Computed values

- ScAgP2Se6 (P-31c), sheet, 1 layer: HISS calculated smallest direct gap 3.102 eV